{"formula": "In4Si3GeO14", "sg": "R-3m", "xc": "PBE+D3(BJ)", "electron effective mass [m0]": 0.24}
{"formula": "BaSr3F4Cl4", "sg": "I4mm", "xc": "GGA-PBE", "electron effective mass [m0]": 0.59}